Calculated properties

Within r2SCAN+D4, for one domain at 0 K, BiCu₂SbS₄ (space group Pmn2₁) is found to have a size of the longitudinal piezoelectric coefficient d along c of 1.6 pC/N.